RP-structured Sr$_5$Ti$_4$O$_{13}$ ((001) film at +3% biaxial strain, space group Cmc21, the ideal Ruddlesden-Popper cell's axes a ≤ b) was studied in GGA-PBEsol (remark: not checked against measurements; the cell is polar, so this may be a frozen ferroelectric's response), where its ionic polarization P$_{ion}$ (nominal charges) equals 26.1 μC/cm2.
the gas-phase reaction NbI3 → NbI2 + I was studied in PBE0-D3(BJ) (remark: not checked against measurements), where its bond dissociation enthalpy at 298 K equals 284.0 kJ/mol and its entropy change of the reaction at 298 K and 1 bar equals 120 J/(mol K).
Within r²SCAN with semicore states, a Ga atom (bonded to 5 O at 1.88 to 2.11 Å) in amorphous In-Ga-Zn oxide (In:Ga:Zn = 4:1:1) (defect-free, quenched sample 3) (remark: such values missed their lab check; a learned potential made the glass; the sign means little, as η is near 1) is found to have a C_Q(⁷¹Ga) of -6.6 MHz.
An In atom (bonded to 5 O at 2.05 to 2.16 Å) in amorphous In-Ga-Zn oxide (In:Ga:Zn = 10:1:1) (defect-free, quenched sample 1) was studied in LAK on r²SCAN geometries (remark: such values missed their lab check, which had only other elements; a learned potential made the glass), where its ¹¹⁵In NMR quadrupolar coupling parameter C_Q equals -201 MHz.
a Si dangling bond (backed by three O) with added OH near the interface of nitrided SiO2 on Si(001) (5.9 Å into the amorphous SiO2 from interface 1) was studied in r²SCAN (remark: one site in one model; the site was built around H, so may be tight; a lower structure may be missing; not checked against measurements), where its passivation reaction energy (negative if exothermic) exchanging atoms with O2 molecules and H2 molecules (Fermi level at mid-gap of Si) equals -5.20 eV and its E(products) − E(reactants) for passivation by H$_2$O yielding 1/2 H$_2$, with ε$_F$ at silicon midgap equals -2.72 eV.
The reaction B-O + HCl → B-Cl + H-O of one molecule with one B-O bond in borophosphosilicate glass (BPSG) with 3 B and 2 P atoms per 14 Si atoms (Si$_{28}$B$_6$P$_4$O$_{75}$ cell) (at one 1.37 Å bond picked for a low transition state, with the attacked B bonded to 3 O, and the leaving O to 1 B and 1 Si at an angle of 127° to the bond) was studied in transition-state theory on r²SCAN+rVV10 (remark: not checked against measurements; the glass is a bond-switching model; the attacked bond doesn't fully break; no tunnelling or back reaction), where its decadic logarithm of the kinetic prefactor in s⁻¹ with the zero-point vibrational term at 25 °C equals 13.4, its common logarithm of the rate constant in s⁻¹ at T = 400 °C, given a molecule neighboring the bond equals 5.8, its common logarithm of the rate per bond in s⁻¹ at sorption equilibrium with 1 bar of gas at 400 °C equals 0.1, its decadic logarithm of the kinetic prefactor in s⁻¹ with the zero-point vibrational term at 400 °C equals 12.9, its common logarithm of the rate constant in s⁻¹ at T = 900 °C, given a molecule neighboring the bond equals 8.7 and its common logarithm of the rate per bond in s⁻¹ at sorption equilibrium with 1 bar of gas at 900 °C equals 2.6.
the surface reaction CHCCHCC_ads → CCCHCC_ads + H_ads on NiAl(110), Al/Ni termination was studied in RPBE//rev-vdW-DF2, where its E$_a$ from the adsorbed reactant equals 1.10 eV.
Within B2GP-PLYP-D3(BJ)//ωB97X-D3(BJ), the gas-phase ion-pair formation e⁻ + GeH3(NMe2) → GeH3⁻ + NMe2⁺ + e⁻ (remark: not checked against measurements; a ground state's spin is unsure; the ion is taken intact, though it has a lower isomer) is found to have a 0 K thermochemical threshold energy of 10.35 eV.
Within CCSD(T)//ωB97X-D3(BJ), gaseous SbF3 (name: antimony trifluoride) (remark: not checked against measurements) is found to have a vertical ionization energy of 12.33 eV, an adiabatic ionization potential of 11.94 eV, an electron affinity E(optimized neutral) − E(optimized anion) of 0.90 eV and a VDE (anion) of 2.82 eV.
Within harmonic transition-state theory on r²SCAN+rVV10//rev-vdW-DF2, Rh(cyclo-CCHCHCHCH)(CH$_2$CHCHCH$_2$)* → Rh(CH$_2$CHCHCH$_2$)* + cyclo-CCHCHCHCH* on Rh(211) (remark: the same calculation in rev-vdW-DF2 missed its lab check on barriers; no saddle, and the path may rise further; the slab's lower magnetic state isn't used) is found to have a log10 k$_f$(200 °C) in s⁻¹ of 7.2, a log10 k$_f$(300 °C) in s⁻¹ of 8.2, a log10 k$_f$(400 °C) in s⁻¹ of 8.9 and a 300 °C reverse rate constant per site at unit coverages, log10(k/s⁻¹) of 5.9.
wurtzite GaN with Sr on 12.5% of the cation sites and Hf on 12.5% of the cation sites (stress-free, one quasi-random Ga36Sr6Hf6N48 cell) was studied in GGA-PBEsol (remark: not checked against measurements), where its a-axis lattice parameter equals 3.332 Å and its c lattice parameter equals 5.315 Å.
A substitutional phosphorus impurity at the oxygen site in alpha-quartz silicon dioxide (net spin 1 μB at charge +4 and 0 μB at charge +3, in a metastable form at charge +3) was studied in DD-r²SCAN (remark: it has rearranged away from the named sites; one charge is never the lowest (negative U); a lower electronic state was found; an unsure charge correction), where its charge-state transition level (+4/+3) referenced to the VBM equals 5.05 eV and its charge-state transition level (+4/+3) under the CBM equals 5.53 eV.
Within CCSD(T)//ωB97X-D3(BJ), the gas-phase dissociative ionization e⁻ + (CF3)2C=CH2 → CF3CCH2⁺ + CF3 + 2 e⁻ (parent molecule: hexafluoroisobutene) is found to have a 0 K thermochemical threshold energy of 13.88 eV.
Within harmonic transition-state theory on r²SCAN+rVV10//rev-vdW-DF2, the reaction CH2C(CH)O* → CH2C(C)O* + H* on Pt(111) (remark: the same calculation in rev-vdW-DF2 missed its lab check on barriers) is found to have a log10 k$_f$(200 °C) in s⁻¹ of 10.0, a log10 k$_f$(300 °C) in s⁻¹ of 10.5, a log10 k$_f$(400 °C) in s⁻¹ of 11.0 and a 300 °C reverse rate constant per site at unit coverages, log10(k/s⁻¹) of 7.7.
Within rev-vdW-DF2//r²SCAN+rVV10, the reaction [C5H6O2]H* + Hf(MeCp)2Me(OMe) → [C5H6O2]Hf(MeCp)2(OMe)* + CH4 (Hf(MeCp)2Me(OMe) = methoxo(methyl)bis(methylcyclopentadienyl)hafnium) at a full inhibitor layer of acetylacetone (enol) (bound by Hacac → C5H7O2* + ½ H2; 2.5 per nm²) on bare Ru(0001) surface (1.57 nm² cell) (remark: not checked against measurements) is found to have a transition-state level, with the zero of energy at the separated reactants of 0.50 eV, a reaction barrier from the adsorbed state of 1.37 eV, an adsorbed-product state energy with respect to the isolated reactants of -1.34 eV and a reaction energy from the separated reactants to the separated products of -1.12 eV.
An O atom (bonded to 2 In and 1 Ga; 3.11 Å from the defect) at interstitial H (charge -1; as a hydroxyl; nearest metals Ga at 2.5 Å, In at 2.6 Å, In at 2.9 Å, Ga at 3.0 Å and In at 3.1 Å) in non-crystalline In-Ga oxide of metal composition In:Ga = 3:1 was studied in r²SCAN (remark: such values missed their lab check; a learned potential made the glass; metals trap two of the electrons, and in HSE06 such forms are almost never as stable as charge +1), where its C_Q (e²qQ/h) of ¹⁷O equals 6.03 MHz and its electric field gradient asymmetry parameter equals 0.40.
Within PBEsol + Boltzmann transport with a constant relaxation time, ScCuGe (space group P-62m) (r2SCAN structure) (remark: the same calculation in r2SCAN missed its lab check on Hall coefficients for a constant mean free path; the mean Hall coefficient's sign depends on the scattering that is assumed; so anisotropic that a polycrystal's value can lie far from the mean) is found to have a low-field ordinary Hall constant at 295 K for a field applied along the a direction (positive if hole-like) of -10.8 ×10⁻¹⁰ m³/C, a 295 K low-field ordinary Hall coefficient (B along c, electrons negative, holes positive) of 42.2 ×10⁻¹⁰ m³/C and a low-field ordinary Hall constant at 295 K, averaged over field directions (positive if hole-like) of 6.86 ×10⁻¹⁰ m³/C.
MoCl5 adsorbed on a full inhibitor layer of 3-hexyne (bound by hexyne → C6H9* + ½ H2; 2.7 per nm²) on bare Cu(111) surface (1.48 nm² cell) was studied in transition-state theory on optB88-vdW//r²SCAN+rVV10 (remark: not checked against measurements; with estimated vibrations), where its E$_a$(molecular desorption, 400 °C) in the Arrhenius rate law equals 1.74 eV, its log10[k$_{des}$,mol (s⁻¹)] at 250 °C equals 0.9, its log10[k$_{des}$,mol (s⁻¹)] at 400 °C equals 4.7 and its log10[k$_{des}$,mol (s⁻¹)] at 550 °C equals 7.0.
The reaction La(NH3)* + 3 F* → La vacancy + LaF3(NH3)(g) at a top La atom (originally bonded to 9 F) on (0001) facet of LaF$_3$ (1.33 nm² cell) was studied in RPBE//r²SCAN+rVV10 (remark: not checked against measurements), where its desorption energy of the volatile etch product equals 2.76 eV.
Within HSE06 on r²SCAN+rVV10 geometries, a substrate-free ZrO$_2$ film 8 cation layers thick, cut parallel to the (100) plane of the tetragonal P42/nmc crystal (indexed on a 3.6 × 3.6 × 5.2 Å cell, at +1.5% biaxial strain, bare) (remark: not checked against measurements; it may have no barrier to the lower form; only metastable; the k-mesh can miss a band edge) is found to have an ionization energy averaged over both surfaces of 6.91 eV, a χ (mean of both faces) of 2.11 eV and a computed electronic band gap (counting any surface states) of 4.80 eV.
the gas-phase ion-pair formation e⁻ + MeSO3H → CH2SO2OH⁺ (as loosely held pieces) + H⁻ + e⁻ (parent molecule: methanesulfonic acid) was studied in ωB97M-V//ωB97X-D3(BJ) (remark: not checked against measurements; DFT may falsely share the charge between the ion's pieces), where its 0 K thermochemical threshold energy equals 10.36 eV.
The hydrogen interstitial complexed with the carbon interstitial in diamond cubic elemental silicon (net spin 1 μB at charge 0 and 0 μB at charge -1) was studied in HSE06 + one-dimensional multiphonon theory (remark: such values missed their lab check badly, and real capture can be far faster), where its electron capture cross-section σ$_n$ at 300 K via direct multiphonon emission, defect charge q = 0 before capture equals 1.7e-14 cm², its electron capture cross-section σ$_n$ at 150 K via direct multiphonon emission, defect charge q = 0 before capture equals 1.7e-14 cm², its electron capture cross-section σ$_n$ at 450 K via direct multiphonon emission, defect charge q = 0 before capture equals 1.5e-14 cm², its direct multiphonon electron capture coefficient at 300 K for the defect in charge state 0 equals 3.6e-07 cm³/s and its thermal activation energy of σ$_n$ near 300 K, electron capture at q = 0 equals -0.01 eV.
the N-terminated (10$\bar{1}$1) surface of epsilon-phase TaN containing one B-on-Ta point defect at a depth of 0.6 Å (B relaxes off the site) was studied in RPBE on rescaled rev-vdW-DF2 geometries (remark: the same calculation in rev-vdW-DF2 missed its lab check on pure metals), where its ΔE$_{sub}$ (B from BH$_3$(g) − 3/2 H$_2$(g), Ta to Ta(s)) equals 0.57 eV and its energy change on moving the impurity to this site from an equivalent site 3.7 Å below the surface equals -2.78 eV.
An O atom (bonded to 1 In and 3 Zn; 3.28 Å from the defect) at an O vacancy holding two H (charge 0; as two H on metals; the missing O was bonded to 4 In; nearest metals In at 2.3 Å, In at 2.6 Å, In at 2.6 Å, In at 2.8 Å and Zn at 3.0 Å) in non-crystalline In-Zn oxide of metal composition In:Zn = 1:2 was studied in LAK on r²SCAN geometries (remark: such values missed their lab check; a learned potential made the glass), where its C_Q (e²qQ/h) of ¹⁷O equals -2.26 MHz.
Si-terminated fluorite NiSi2(111) under a thin melt-quenched Ru layer (layer of 30 atoms per nm², mean of 2 samples, cut with its top layer 0.78 Å above the next (Ni) layer, 151 Å² surface cell) was studied in r²SCAN (remark: not checked against measurements; a learned potential made the layer; so thin a layer can crystallize, which makes the result depend on the cell), where its share of surface-reflected electrons that conserve k∥ equals 0.55 and its probability of electron reflection into another band equals 0.39.
Mn on Ta's site in B-Ta2O5 (space group C2/c) was studied in r²SCAN with HSE06 band edges (remark: less sure for a partly filled d or f shell; the host's gap is unsure; this method missed its lab check), where its charge-state transition level (-2/-3) referenced to the VBM equals 3.42 eV and its charge-state transition level (-2/-3) under the CBM equals 1.32 eV.
Within scalar-relativistic r²SCAN, an isolated pair of neutral Al and Ir atoms (lowest electronic state found, the interaction energy over the bare nuclei's repulsion) (remark: not checked against measurements; lacks spin-orbit coupling, which matters here) is found to have a Coulomb screening factor for atoms 0.9 Å apart of 0.0112, a Coulomb screening factor for atoms 1 Å apart of 0.00778, a Coulomb screening factor for atoms 1.1 Å apart of 0.00535, a Coulomb screening factor for atoms 1.2 Å apart of 0.00360, a Coulomb screening factor for atoms 1.3 Å apart of 0.00238 and a Coulomb screening factor for atoms 1.4 Å apart of 0.00152.
perovskite-phase CaTiO$_3$ with 2 interstitial hydrogen and 1 calcium vacancy for every 8 formula units (lowest arrangement found, stress-free, space group P1) was studied in DD-PBE0 on r²SCAN+rVV10 geometries (remark: not checked against measurements), where its computed electronic band gap equals 4.05 eV.
a free pair of neutral molybdenum and silver atoms (lowest electronic state found) was studied in scalar-relativistic r²SCAN, where its energy spacing of the two most stable electronic configurations identified at an interatomic distance of 0.3 Å equals 0.03 eV, its energy spacing of the two most stable electronic configurations identified at an interatomic distance of 0.35 Å equals 0.62 eV, its energy spacing of the two most stable electronic configurations identified at an interatomic distance of 0.4 Å equals 0.50 eV, its energy spacing of the two most stable electronic configurations identified at an interatomic distance of 0.45 Å equals 0.02 eV, its energy spacing of the two most stable electronic configurations identified at an interatomic distance of 0.6 Å equals 0.61 eV and its energy spacing of the two most stable electronic configurations identified at an interatomic distance of 0.7 Å equals 0.24 eV.
Pt on Cu's site in Cu2O (space group Pn-3m) was studied in r²SCAN, where its platinum Bader net charge at a total defect charge of +1 equals 0.13 e, its platinum Bader net charge at a total defect charge of 0 equals 0.02 e and its platinum Bader net charge at a total defect charge of -1 equals -0.13 e.
Within HSE06 on r²SCAN+rVV10 geometries, Sc-doped zinc-blende AlN (25% of cations replaced) (stress-free, one quasi-random Al36Sc12N48 cell) (remark: not checked against measurements) is found to have an energy relative to the wurtzite phase of 68.9 meV per formula unit.
Within RPBE, the Σ41 (338)[1-10] symmetric tilt grain boundary in bcc Mo (remark: not checked against measurements) is found to have an interfacial work of separation of 4.04 J m-2.